Within DFT-PBE, YMoB3 [Cmcm] is found to have a magnetic moment per atom of 0.00 μB/atom.